## SnHfO3 (R-3), two-dimensional crystal, 1L nanosheet
DFT-LDA results
VBM depth below vacuum: 5.70 eV

## ordered PbTe0.5S0.5 (11-20) surface (R-3m), 4.4 Å thick film
HSEsol results
VBM depth below vacuum: 5.27 eV